First-principles data

We ran PBEsol on Bi3Sb2Te [P-3m1] (remark: without LO-TO splitting) and found that its highest phonon wavenumber at q = 0 (without LO–TO splitting) is 125 cm⁻¹.

When InAl4As4Sb [I-4m2] is calculated with GFN1-xTB (tight binding) (remark: without LO-TO splitting), the highest phonon wavenumber at q = 0 (without LO–TO splitting) is 370 cm⁻¹.